{"compound": "(11-20)-oriented TiS surface", "space_group": "P-6m2", "system": "6.4 Å thick layer", "method": "PBEsol", "surface energy [J/m2]": 1.94}